RPBE//rev-vdW-DF2 predicts that H adatom on Ru(0001) precovered with 1.3 C6H6 per nm² (cell cross-section 1.59 nm^2) (remark: the same calculation in rev-vdW-DF2 missed its lab check on clean surfaces; the clean surface's cell may differ in width) has a change in adsorption energy from the clean surface (positive if weaker) of 0.04 eV.
r²SCAN+rVV10//rev-vdW-DF2 predicts that AlH3(N(CH3)3) adsorbed on Mo(110) precovered with 5.3 Br per nm² (cell cross-section 1.12 nm^2) (remark: the same calculation in rev-vdW-DF2 missed its lab check on clean surfaces; the layer rearranges into a higher form than its reference, and a lower one may exist; it may split as it lands; an adsorbed state may be short-lived) has a change in adsorption energy from the clean surface (positive if weaker) of 0.68 eV.